First-principles data

r2SCAN run on hexagonal V2GeN (space group P6_3/mmc) finished: shear modulus μ = 84 GPa, E = 215 GPa
r2SCAN run on hexagonal In2Ag3Ca (space group P6/mmm) finished: compression modulus = 66 GPa
r²SCAN+U run on monoclinic SrMnP2O7 (strontium manganese diphosphate) (space group P2_1/c) finished: calculated density = 3.62 g/cm3, energy above the convex hull of competing phases = -7 meV/atom
r²SCAN+rVV10 run on tetragonal GeTe2 (germanium ditelluride) (space group I-42d), neutral Ge-site vacancy (VGe) finished: change in net spin moment caused by a single vacancy = 0.00 μ_B
r2SCAN run on Ga4As3N (space group P-43m) finished: volume per atom = 19.4 Å³/atom
r²SCAN+rVV10 run on orthorhombic Sc2SiP(111) surface (space group Cmcm) finished: E_surf = 1.18 J m-2
r2SCAN run on tetragonal Nb4N5 (space group I4/m), isolated Rb solute atom finished: enthalpy of solution of Rb substituting for Nb = 5.32 eV, enthalpy of solution of Rb substituting for Nb at the solubility limit = 6.42 eV, volume change per Rb atom substituting for Nb = 16.0 Å3, Rb_Nb–vacancy binding energy = 1.18 eV
DD-RSH-CAM with spin-orbit coupling run on YSb3Se6 (space group P21/m) finished: calculated DD-RSH-CAM minimum direct gap minus fundamental gap = 0.06 eV
r²SCAN+U ΔSCF, scaled to measurement run on Lu3Al5O12 (space group Ia-3d) finished: estimated lowest 4f→5d absorption energy of Ce³⁺ = 2.77 eV
r2SCAN run on hexagonal Sn3RaO4(10-12) surface (space group P-62c) finished: E_surf = 0.62 J m-2
r2SCAN run on Ag2B2SeS3 (space group C2) finished: volume per atom = 16.8 Å³/atom
r²SCAN+rVV10 run on triclinic In2Te5O13 (space group P-1) finished: volume per atom = 14.3 Å³/atom
r2SCAN run on orthorhombic Rh3B(001) surface (space group Pnma) finished: WF = 5.14 eV
r²SCAN+rVV10 run on hexagonal CeBr2 (space group P6_3/mmc) finished: E_form = -1.97 eV per atom
r2SCAN run on monoclinic Sn3Zn2O8(100) surface (space group C2/m) finished: E_surf = 0.37 J m-2
r2SCAN run on orthorhombic GaMg7 (space group Pmmn), elements: metals finished: formation energy of the most stable exchange antisite pair = 0.16 eV
r²SCAN+U run on tetragonal Zr2Fe2Ca3SiO12 (space group I4_1/acd) finished: compression modulus = 128 GPa
r2SCAN run on hexagonal Hg3Gd(10-10) surface (space group P6_3/mmc) finished: WF = 3.89 eV
r2SCAN run on Ba4Sn11OsO16 (space group P1) (remark: the magnetic order is undecided) finished: net magnetization = 0.06 μB/atom
r²SCAN0 run on triclinic Ba7Sr8PdO32 (space group P1) finished: calculated bandgap energy = 4.69 eV
HSE06 run on Ca3MgS4 (space group P4/mmm) finished: calculated bandgap energy = 3.37 eV
r2SCAN run on orthorhombic HfGe(211) surface (space group Pnma) finished: E_surf = 1.47 J m-2
r2SCAN run on hexagonal Sn2Mo(0001) surface (space group P6_222), slab: large finished: r2SCAN-calculated adsorption energy E_ads for H2O = -0.29 eV, r2SCAN-calculated adsorption energy E_ads for NH3 = -0.51 eV, adsorption energy of H2O relative to that of NH3 at the r²SCAN level = 0.225 eV
r2SCAN run on tetragonal Cd2Mg2Te3Se (space group P-4m2) finished: net magnetization = 0.00 μB/atom
G0W0@r²SCAN run on monoclinic Cs2SiB4O9 (space group C2), gap: G0W0 finished: calculated minimum direct G0W0 band gap without excitonic effects = 8.02 eV
r²SCANh run on monoclinic Sn4GaCa23O32 (space group Cm) finished: calculated density = 3.82 g/cm3, energy above the convex hull of competing phases = 56 meV/atom
r²SCAN+U run on LTO NiLa2O4 finished: compression modulus = 141 GPa
r2SCAN run on monoclinic InCu16La7O32(20-1) surface (space group C2) (remark: may be polar) finished: E_surf = 1.19 J m-2
RPBE against the same mixture relaxed again run on C54 titanium digermanide (space group Fddd), compare: mixture finished: RPBE formation energy with respect to the mixture of competing phases = 12 meV/atom
r2SCAN run on triclinic Sn7Be8GeAs12P4(021) surface (space group P1) (remark: may be polar) finished: E_surf = 0.94 J m-2
r2SCAN run on monoclinic CoTi16Si31 (space group C2) finished: E_form = -0.49 eV per atom
r²SCAN+rVV10 run on tetragonal Nb3Sb3Te4 (space group I-42m) finished: shear modulus μ = 60 GPa, E = 150 GPa